DFT results

CaY2Al9 (R-3m) by r2SCAN meta-GGA => hyperbolic bandwidth 0.00 eV, ⟨ε_2^inter⟩ (800–2500 nm) 64
AgZnAl2 (P2/m) by r2SCAN meta-GGA => hyperbolic bandwidth 0.00 eV, ⟨ε_2^inter⟩ (800–2500 nm) 47
NiMg₂Ca (Cmcm, No. 63) by r2SCAN meta-GGA => hyperbolic bandwidth 0.00 eV, ⟨ε_2^inter⟩ (800–2500 nm) 31
Sn₄SbTe₂Se (P2/m, No. 10) by r²SCAN+rVV10 => hyperbolic bandwidth 0.00 eV, ⟨ε_2^inter⟩ (800–2500 nm) 35
In₉Ir₂Ba (P6/mmm, No. 191) by r2SCAN meta-GGA => hyperbolic bandwidth 0.00 eV, ⟨ε_2^inter⟩ (800–2500 nm) 28
ZnNi₂Co (Cmmm, No. 65) by r2SCAN meta-GGA => hyperbolic bandwidth 0.00 eV, ⟨ε_2^inter⟩ (800–2500 nm) 42
MgNi2Cu3 (P6/mmm) by r2SCAN meta-GGA => hyperbolic bandwidth 0.00 eV, ⟨ε_2^inter⟩ (800–2500 nm) 35
Zn₆YBa₂ (P6/mmm, No. 191) by r2SCAN meta-GGA => hyperbolic bandwidth 0.00 eV, ⟨ε_2^inter⟩ (800–2500 nm) 37